First-principles data

Mg₂CdTe₃ (magnesium cadmium telluride) in P3m1, trigonal | r²SCAN+rVV10 | bulk elastic modulus: 40 GPa